First-principles data

formula; space group; method; remark; result
monoclinic NiDyO3; -; r2SCAN+U; 4f moments left out; net magnetic moment μ 0.20 μB/atom
Li(NH3)Cl; Pmn21; r2SCAN+rVV10; -; exfoliation energy per unit area 24.8 meV/Å²
CsGeBi; P63mc; r2SCAN+rVV10; -; "G-modulus 15 GPa; elastic modulus (E) 37 GPa"
triclinic Sn2BF7; No. 1; r2SCAN+rVV10; -; "density 4.45 g/cm³; energy of cohesion 4.66 eV atom⁻¹"